At the DFT (PBEsol) level, RuCo2Si6 [Immm] (at 10 GPa) shows a D(E) averaged from about 0.2 eV below to about 0.2 eV above E<sub>F</sub> of 0.415 states/eV per atom.
At the optB88-vdW level, SnSiO<sub>4</sub> [I-4] shows an incompressibility of 26 GPa.
According to DFT (PBEsol), Li<sub>2</sub>PtGa [F-43m] has a D(E) averaged from about 0.2 eV below to about 0.2 eV above E<sub>F</sub> of 0.335 states/eV per atom, a mean carrier speed at the Fermi energy of 8.699 10⁵ m/s, an orientationally averaged unscreened plasma frequency of 7.433 eV and a bulk resistivity × MFP, directional mean of 8.528 10⁻¹⁶ Ω m².
According to HSE06@PBE, SnHfS<sub>2</sub>Se<sub>2</sub> [P3m1] (keeping the SnPtS<sub>2</sub>Se<sub>2</sub> lattice) has a theoretical E<sub>g</sub> of 0.98 eV.